PbHgO3 (space group R-3)
functional: r²SCAN
bulk modulus B: 110 GPa

ThFeCH (space group P4₂/mmc, tetragonal)
functional: r²SCAN
bulk modulus B: 146 GPa

Al₂Mo₄O₉ (space group P321, trigonal)
functional: r²SCAN+U
bulk modulus B: 207 GPa

Al₄Fe₃Rh (space group P4/mmm, tetragonal)
functional: r²SCAN
bulk modulus B: 148 GPa

Ni₂O₆RuSc (space group R3, rhombohedral)
functional: r²SCAN+U
bulk modulus B: 194 GPa

As₅Cd₂Th₇ (space group Cmmm, orthorhombic)
functional: r²SCAN
bulk modulus B: 93 GPa

CaCo₂P₂ (space group I4/mmm, tetragonal)
functional: r²SCAN
bulk modulus B: 99 GPa

Hf8CrB18 (space group R-3m)
functional: r²SCAN
bulk modulus B: 247 GPa

AlCdSbSe (space group Cc, monoclinic)
functional: r²SCAN+rVV10
bulk modulus B: 53 GPa

CrFeGd₂O₆ (space group P2₁/c, monoclinic)
functional: r²SCAN+U
bulk modulus B: 197 GPa

N-phase NaNbO₃
functional: r²SCAN
bulk modulus B: 119 GPa
experimental value: NaNbO3 (Pbcm): bulk modulus 157.5 GPa (298 K)

CoTi3Se6S2 (space group C2/m)
functional: r²SCAN+rVV10
bulk modulus B: 37 GPa

CaMn6SiO12 (space group I41/acd)
functional: r²SCAN+U
bulk modulus B: 181 GPa

Ba₇Mo₄O₂₄Tc₄ (space group P4̄3m, cubic)
functional: r²SCAN
bulk modulus B: 188 GPa

ordered In₀.₅Al₀.₅Bi (space group P2/m, monoclinic)
functional: r²SCAN+rVV10
bulk modulus B: 30 GPa

Fe₂O₅Tc (space group C2/c, monoclinic)
functional: r²SCAN+U
bulk modulus B: 221 GPa

Fe₂GeRu₃ (space group R3̄m, rhombohedral)
functional: r²SCAN
bulk modulus B: 219 GPa

As₄Mo₅ (space group I4/m, tetragonal)
functional: r²SCAN
bulk modulus B: 162 GPa

As₂Ba₂Zn (space group Ibam, orthorhombic)
functional: r²SCAN
bulk modulus B: 41 GPa

Mn₂₃W₆ (space group P1, triclinic)
functional: r²SCAN
bulk modulus B: 97 GPa

Fe₂Pd₃ (space group Cmcm, orthorhombic)
functional: r²SCAN
bulk modulus B: 172 GPa

Hf5Ni7Cu5Al3 (space group R3m)
functional: PBEsol
bulk modulus B: 168 GPa

O₄V₃ (space group C2/c, monoclinic)
functional: r²SCAN+U
bulk modulus B: 187 GPa

MoCoP2 (space group P63/mmc)
functional: r²SCAN
bulk modulus B: 221 GPa